Computed values

Co in Fm$\bar{3}$m, no. 225
functional: DFT-r2SCAN
magnetic moment: 1.8 μB per atom
observed: saturation moment per atom 1.74 μB (fcc, saturation magnetization)

ordered Sn$_{0.25}$Si$_{0.25}$Ge$_{0.5}$ in Cm, no. 8
functional: DFT-PBE
DOS within ~0.4 eV of E$_{F}$: 0.090 states/eV per atom
E − E(Cm order, 61% unlike pairs): 23.04 meV/atom

Ba$_{2}$CaMoO$_{6}$ in Fm$\bar{3}$m, no. 225, -1.5% (001) biaxial strain
functional: DFT-PBE
lowest optical-branch frequency at the BZ center (negative for an imaginary mode): -110.8 1/cm
average electronic part of the relative permittivity: 4.808
n$_{avg}$ (long-wavelength limit, mean over directions): 2.193
optical birefringence (extraordinary minus ordinary): -0.005

NbO$_{5}$Ta in Pmn2$_{1}$, no. 31, -0.75% (010) biaxial strain
functional: DFT-PBE
computed direct gap E$_{g}$,dir: 2.939 eV

CKO$_{2}$ in Pbam, no. 55
functional: DFT-PBEsol
remark: doubtful
harmonic mean of the directional hole effective masses: 2.963 m_e

In2AlGaO6 in Cm, +0.75% biaxial strain in the (001) plane
functional: DFT-PBEsol
strain energy: 1.056 meV/atom
average in-plane stress (tensile positive): 2.131 GPa

Ge$_{6}$O$_{8}$Si in P6$_{3}$mc, no. 186
functional: DFT-PBEsol
remark: doubtful
harmonic mean of the directional hole effective masses: 3.158 m_e

stannite Cu$_{2}$Se$_{4}$SnZn, +0.8% axial strain in the [100] direction
functional: DFT-r2SCAN
strain energy: 0.186 meV/atom
axial stress under uniaxial loading (tensile positive): 0.361 GPa

Hf3TiC4 in P4/mmm
functional: DFT-PBEsol
DOS within ~0.2 eV of E$_{F}$: 0.145 states/eV per atom

AsBi$_{2}$SbSe$_{3}$Te$_{3}$, nanosheet, biaxial in-plane strain ε = +1%
functional: DFT-PBEsol
computed direct gap E$_{g}$,dir: 0.922 eV

TiZrS4 in P-3m1, -2.4% biaxial strain in the (0001) plane
functional: DFT-r2SCAN
computed direct gap E$_{g}$,dir: 0.760 eV

Al$_{9}$Nb$_{3}$Ti$_{4}$ in P4/mmm, no. 123, -3% (001) biaxial strain
functional: PET-OMAD-S (machine-learned potential)
volume per atom: 15 Å³ per atom

zinc-blende AlP in F-43m, -3% biaxial strain in the (110) plane
functional: DFT-PBE
volume per atom: 20 Å³ per atom

antiperovskite Mn$_{3}$NPd in Pm$\bar{3}$m, no. 221, ferromagnetic (111) sheets with alternating magnetization
functional: DFT-PBEsol
DOS within ~0.4 eV of E$_{F}$: 1.231 states/eV per atom
largest on-site spin moment: 1.927 μ_B
total energy relative to the ferromagnetically initialized calculation: -16.81 meV per Mn atom

CsCl-type CoSi
functional: WC
magnetic moment: 0.2 μB per atom

Co$_{6}$TaW in P$\bar{6}$m2, no. 187
functional: DFT (LDA)
single-crystal elastic constant C33: 600.3 GPa
single-crystal elastic constant C44: 139.1 GPa
Poisson's ratio (Voigt–Reuss–Hill average): 0.291
longitudinal acoustic velocity (polycrystalline average): 6.285 km/s
v$_{t}$ (polycrystal): 3.414 km/s
elastic-constant Debye temperature T$_{D}$: 509.0 K

AlInNSb in R3m, no. 160, -1% (0001) biaxial strain
functional: DFT (LDA)
lattice parameter a: 3.805 Å
c lattice constant: 19.73 Å
ρ: 5.590 g/cm^3
nearest-neighbor distance averaged over all atoms: 2.135 Å
d$_{min}$(N–first shell): 1.847 Å
d$_{max}$ from N to its first coordination shell: 1.847 Å

AgSbSn$_{8}$ in C222, no. 21
functional: DFT (LDA)
remark: doubtful
DOS within ~0.2 eV of E$_{F}$: 0.521 states/eV per atom

tetragonal As$_{2}$BaFe$_{2}$, -2.25% (110) biaxial strain
functional: DFT-PBE
remark: doubtful
out-of-plane strain ε$_{⊥}$ for the (110) orientation: 1.417 %

As$_{2}$Ga$_{6}$PSb$_{3}$ in Pm, no. 6
functional: PET-OMat-S (machine-learned potential)
remark: without LO-TO splitting
highest phonon wavenumber at q = 0 (without LO–TO splitting): 327 1/cm

AsBaNi$_{2}$Sb in I4mm, no. 107, +1.5% axial strain in the [001] direction
functional: DFT-PBE
volume per atom: 22 Å³ per atom

MnRh in P4/mmm, no. 123
functional: DFT (LDA)
remark: not the ground state
DOS within ~0.2 eV of E$_{F}$: 1.136 states/eV per atom
avg. Fermi velocity v$_{F}$: 4.407 10⁵ m/s
spin polarization P close to the Fermi level: 15.88 %
largest on-site spin moment: 0.939 μ_B
observed: ordered moment 2.3 μB (tetragonal CuAu (L1_0) type, for Mn, 77 K, neutron diffraction)

Sn3GeO8 in Cmmm, +2% uniaxial strain along [010], other dimensions held
functional: rigid-ion Morse (force field)
strain energy: 6.058 meV/atom
axial stress under uniaxial loading (tensile positive): 8.334 GPa

ordered Sc$_{0.8}$In$_{0.2}$N in R$\bar{3}$m, no. 166, +3% (0001) biaxial strain
functional: DFT-r2SCAN
volume per atom: 12 Å³ per atom